Within GGA-PBEsol, Fe migration by the interstitial mechanism in 4H-SiC (P63mc) (path: the lowest for long-range travel within one plane, charge +2) (remark: a change of spin could lower the barrier; not checked against measurements) is found to have a migration energy of 2.70 eV. Within r²SCAN+rVV10, a slab model of the tetragonal ZrO₂ (110) surface (P42/nmc, free-standing, 6 cation layers) (indexed on a 3.6 × 3.6 × 5.2 Å cell, with 2 NH3 taken up on each face per 26 Å² cell) (remark: not checked against measurements; it may have no barrier to the lower form; only metastable) is found to have a layer-averaged cation Bader charge (cation layer 1 from the surface, mean of top and bottom) of 2.64 e, a layer-averaged cation Bader charge (cation layer 2 from the surface, mean of top and bottom) of 2.68 e and a layer-averaged cation Bader charge (cation layer 3 from the surface, mean of top and bottom) of 2.69 e. Within HSE, the N–vacancy complex (NO–VLa) in hexagonal lanthanum oxide (P3̄m1, #164) (in its lowest form at each charge) (remark: not checked against measurements) is found to have a relaxation volume in charge state +1 with the Fermi level at the valence band maximum of 4.6 Å^3 and an Ω_rel for q = +1 with E_F at the conduction-band minimum of 5.5 Å^3. the aqueous cleavage of the Si-O bond of Si(OH)3-OSiH3 (a cluster model of SiO2) by water (no further explicit waters, etchant at 1 mol/L, associative path) was studied in LC-ωPBE-D3(BJ)/SMD//B3LYP-D4 (remark: this method missed its lab check), where its ΔG‡(25 °C, largest rise from reactants or any earlier minimum) equals 142.9 kJ mol⁻¹ and its common logarithm of the transition-state theory (TST) rate per bond per second in pure water at 25 °C equals -12.2. substitutional Ru at the Co site 2.1 Å below the Al/Co-terminated CoAl(110) surface was studied in rev-vdW-DF2 (remark: this method missed its lab check on pure metals), where its Ru-for-Co substitutional energy E_subst (reference states: pure solid Ru, pure ferromagnetic solid Co) equals 0.05 eV and its energy change on moving the impurity to this site from an equivalent site 4.1 Å below the surface equals 0.11 eV. Within r²SCAN-D4//ωB97X-D3(BJ), the reactant complex of the gas-phase oxidative addition Ru(acac)2(CO) + HCl → RuH(acac)2Cl(CO) (singlet; acac: acetylacetonate) (remark: not checked against measurements) is found to have a H − H(separated reactants) at 298 K of -43.7 kJ mol⁻¹. Within DD-PBE0 on r²SCAN geometries, one excess Ru atom in hydrogenated a-SiN at 20 at.% H (charge +4, Fermi level at mid-gap, mean over cells' lowest sites) (remark: not checked against measurements; the glass is a bond-switching model; charge or spin leaves the guest in some cells; an electronic state is unsure) is found to have an incorporation energy relative to an isolated Ru atom of 3.48 eV. Within r²SCAN+rVV10, the band of the O-H stretch of hydrogen-bonded OH bonded to three Mg (2 modes per cell) at the reacting site after the step O-H* + MoO2Cl2 → O-MoO2Cl* + HCl on hydroxylated MgO(111), with 13.1 bridging OH per nm² (0.9 nm² cell) (remark: not checked against measurements; the product may have lower forms) is found to have an out-of-plane IR intensity per cell of 45 km/mol. the reaction HCOOH* + F* → HCOO* + HF* on Mo(110) precovered with 10.7 F per nm² (1.12 nm² cell) was studied in harmonic transition-state theory on RPBE//rev-vdW-DF2 (remark: an adsorbed state may be short-lived; the layer rearranges into a higher form than its reference, and a lower one may exist; the layer has a lower arrangement that the search missed), where its log₁₀(k_−1/s⁻¹), reverse step, per site with θ = 1 for each reacting adsorbate, T = 300 °C equals 9.0. Within transition-state theory on optB88-vdW//r²SCAN+rVV10, the reaction [C4H9S]* + MoO2Cl2 → Cl* + [C4H9S]MoO2Cl at a full inhibitor layer of butanethiol (bound by BuSH → C4H9S* + ½ H2; 5.4 per nm²), less one molecule per cell, on bare platinum(111) (1.67 nm² cell, gas at 10 Pa) (remark: not checked against measurements; from a constrained structure, not a true saddle; the adsorbed precursor is ionized, so this holds only at about one per cell; the products lie above the transition state; the separated products may be too high; the top may be a constrained point on the way into the layer; with estimated vibrations) is found to have a base-10 logarithm of the per-site net rate in s⁻¹ at 250 °C, assuming no competing reactions of -8.1, a base-10 logarithm of the per-site net rate in s⁻¹ at 400 °C, assuming no competing reactions of -5.0 and a base-10 logarithm of the per-site net rate in s⁻¹ at 550 °C, assuming no competing reactions of -3.1. Within LC-ωPBE-D3(BJ)/SMD//B3LYP-D4, Ge–O bond cleavage in GeCl₃-OGeH₃ (a cluster model of GeO₂) by H₂O₂ in aqueous solution with the reagent's O–O bond left intact (3 further explicit waters, etchant at 1 mol/L, associative path) (remark: this method missed its lab check) is found to have a relative Gibbs energy of the post-reaction complex (25 °C, separated reactants as zero) of 44.4 kJ mol⁻¹. Within HSE06 on r²SCAN+rVV10 geometries, a free-standing (100) film of 2 cation layers cut from polar orthorhombic (Pca21) HfO2 (polar axis c, bare) (remark: not checked against measurements) is found to have an energy of the parent bulk crystal relative to the bulk monoclinic (P21/c) phase of 72.4 meV per cation. Sb on Si's site next to interstitial C in diamond cubic Si (Fd-3m) (charge +2, spin 1/2, about Cs symmetry, nucleus: Si with 4 Si at 2.29 to 2.36 Å, 3.39 Å from the atom with the most spin, mean of 2 alike) was studied in r²SCAN on HSE06 geometries (remark: the isotropic part lacks core polarization), where its A_iso(²⁹Si) equals -35.8 MHz and its b(²⁹Si) (A∥ = a + 2b) equals -4.80 MHz. the aqueous-phase reaction in which H₂O₂ oxidizes the Si-H bond of a Si(GeH₃)(SiH₃)(OH)-H cluster used to model SiGe (3 further explicit waters, etchant at 1 mol/L, an alternative to the lowest path found, multistep oxidation) was studied in r²SCAN-D4/SMD//B3LYP-D4 (remark: this method missed its lab check), where its ΔG‡(25 °C, largest rise from reactants or any earlier minimum) equals 88.4 kJ mol⁻¹. A C atom (bonded to 3 H and C) of intact adsorbed EtOH on clean (111) surface of aluminum (coverage 0.91 per nm²) was studied in r²SCAN ΔSCF on r²SCAN+rVV10 geometries (remark: not checked against measurements; the hole is probably overscreened in this small cell), where its core-level C 1s binding-energy shift (relative to C bonded to 3 H and C in gaseous EtOH, after adding the adsorbate-free surface's work function) equals -0.57 eV and its final-state (screening) part of the C 1s shift (relative to C bonded to 3 H and C in gaseous EtOH, after adding the adsorbate-free surface's work function) equals -1.96 eV. The reaction Si-CH3 + HBr → Si-Br + CH4 of one molecule with one Si-CH3 bond in low-k organosilicate glass (SiCOH) with a 2:3 CH3:Si ratio (Si₂₇C₁₈O₄₅H₅₄ supercell) (at one 1.84 Å bond picked as typical, with the attacked Si bonded to 3 O and 1 C, and the leaving C to 3 H and 1 Si at angles of 110°, 112° and 112° to the bond) was studied in rev-vdW-DF2 on r²SCAN+rVV10 geometries (remark: the same calculation in r2SCAN+rVV10 missed its lab check on reaction energies; the glass is a bond-switching model), where its net reaction energy (zero at infinitely separated molecule and glass, byproduct evolved as free gas, exothermic negative) equals -0.92 eV.